Computed values

Sr2Zn4Ga3Ge [C222], neutral Ga vacancy (4-fold site), 30-atom cell, from the pure elements / PET-OMAD-S (machine-learned potential) / formation energy 0.79 eV